Pd3Pt3Cu4 (P2/m, no. 10), (1+1) SL by DFT (PBEsol) -> θ_D from elastic constants 324.7 K
NbNi3 (P63/mmc) by PBEsol+DMFT -> largest lasting magnetic moment of any d shell in the paramagnetic regime 0.086 μB, largest instantaneous d-shell magnetic moment 1.748 μB, m*/m_band 1.263
CaLaTeSe (P4/mmm, no. 123), (1+1) SL by WC (remark: doubtful: it includes the strain energy of another functional's geometry) -> ΔE_f -1.7 eV atom⁻¹
MoV4 (I4/m, no. 87) by MACE-MPA-0 (machine-learned potential) -> elastic modulus C44 22.74 GPa, highest Gamma-point phonon wavenumber of the calculated cell 266.4 cm^-1, VRH Poisson's ratio 0.404, longitudinal wave velocity of the polycrystalline aggregate 5.988 km/s, polycrystalline transverse sound velocity 2.402 km/s, θ_D from elastic constants 337.0 K